DFT results

Calculations on one Ne atom in carbon-doped oxide (SiCOH) with two CH3 for every three Si (amorphous Si27C18O45H54 model) with r2SCAN on r2SCAN+rVV10 geometries (remark: not checked against measurements; the glass is a bond-switching model) yield a solution energy at the lowest site (from the free gas, negative if bound, median over 5 cells) of -0.06 eV. With r2SCAN+rVV10, we obtain for one HF molecule in low-density amorphous SiO2 network (remark: not checked against measurements; the glass is a bond-switching model) a solution energy at the lowest site (from the free gas, negative if bound, median over 5 cells) of -0.48 eV and a solution energy at the lowest site with zero-point energy (from the free gas, negative if bound, median over 5 cells) of -0.41 eV.